## gaseous Co(NH2)(iPr-amd)⁺, quintet, cation of: amido(N,N'-diisopropylacetamidinato)cobalt
r2SCAN-D4//ωB97X-D3(BJ) results
remark: the singlet is spin-contaminated, so the true gap may differ much; a ground state's spin is unsure
relative electronic energy of the singlet (quintet = 0): 0.20 eV